Simulation summary

Task: estimate the r²SCAN+rVV10 result for V_O near the a-HfO2/1L-MoS2 interface (1.1 Å into the amorphous HfO2 from interface 1, total charge 0, reaction: the O vacancy + H2 → 2 H on its cations) (remark: one path at one site in one model; the path may cross electronic states; only H's modes are counted, with one too many at the saddle; not checked against measurements).
Answer: ZPE correction to Ea,fwd with ordinary hydrogen (protium) -0.049 eV, zero-point energy correction to the forward activation energy, with deuterium -0.035 eV, zero-point energy correction to the reverse barrier for hydrogen 0.009 eV, zero-point correction to the reverse barrier with deuterium 0.006 eV, reaction ZPE change, products minus reactants, with ¹H -0.058 eV and ΔZPE of reaction for D -0.041 eV

Task: estimate the ωB97X-D3(BJ) result for gaseous GaH2(OMe)⁺ (doublet, cation of: dihydrido(methoxo)gallium).
Answer: zero point energy (ZPE) 1.424 eV, lowest harmonic vibrational frequency 78 cm⁻¹ and largest harmonic wavenumber 3174 cm⁻¹

Q: What does DFT (PBEsol) give for polar orthorhombic (Pca21) ZrO2 with Ti on 9.38% of the cation sites (zero pressure, one Zr29Ti3O64 SQS) (remark: not checked against measurements)?
A: The average ion-clamped dielectric constant ε∞ is 5.68.

Task: estimate the ωB97X-D3(BJ) result for an intermediate in the gas-phase exchange of ligands between ScBr3 and Zn(C2H5)2 to give Sc(C2H5)Br2 and Zn(C2H5)Br (multiplicity 1, old and new bonds coexisting, off-pathway).
Answer: ΔS with respect to the free reactants at 298 K and 1 bar -185.3 J/(mol K), Sc–Zn distance for the extra bond between the two reactants 2.74 Å, MBO of the extra Sc–Zn bond between the two reactants 0.12, Sc–C distance for the extra bond between the two reactants 2.67 Å, MBO of the extra Sc–C bond between the two reactants 0.17 and Br–Zn distance for the extra bond between the two reactants 2.75 Å